Computed values

- Pd3Zn2Al2 (No. 166): DFT-r2SCAN number of electrons in occupied 4d states per Pd atom 9.4, centroid of the occupied Pd 4d PDOS (EF = 0) -3.85 eV, number of electrons in occupied 3d states per Zn atom 10, centroid of the occupied Zn 3d PDOS (EF = 0) -7.23 eV, number of electrons in occupied 3p states per Al atom 2.3, centroid of the occupied Al 3p PDOS (EF = 0) -3.81 eV
- YbB2O4Cl (No. 2): DFT-r2SCAN number of electrons in occupied 2p states per O atom 4.9, occupied O 2p band center relative to the valence band maximum -3.78 eV, number of electrons in occupied 3p states per Cl atom 5.4, occupied Cl 3p band center relative to the valence band maximum -1.36 eV
- RbScInTe3 (No. 11): r²SCAN+rVV10 number of electrons in occupied 5p states per In atom 1.8, number of electrons in occupied 5s states per Te atom 1.8, centroid of the occupied Te 5s PDOS (EF = 0) -10.56 eV, number of electrons in occupied 5p states per Te atom 4.6, centroid of the occupied Te 5p PDOS (EF = 0) -2.04 eV
- Hf2ZnIn (No. 123): DFT-r2SCAN number of electrons in occupied 5d states per Hf atom 3.3, centroid of the occupied Hf 5d PDOS (EF = 0) -1.77 eV, number of electrons in occupied 3d states per Zn atom 9.9, centroid of the occupied Zn 3d PDOS (EF = 0) -7.24 eV, number of electrons in occupied 5s states per In atom 1.1, centroid of the occupied In 5s PDOS (EF = 0) -6.46 eV